DFT results

According to DFT (r2SCAN), hexagonal Sr2IrAl3 (P63/mmc) has a Bader volume averaged over Sr sites of 18.7 Å³, a Bader volume averaged over Ir sites of 38.7 Å³ and a Bader volume averaged over Al sites of 18.3 Å³.
At the DFT (r2SCAN) level, hexagonal Cu2HfIn (P63/mmc) shows a NN Cu–Cu separation of 2.44 Å, a NN Cu–In separation of 2.63 Å and a NN Cu–Hf separation of 2.77 Å.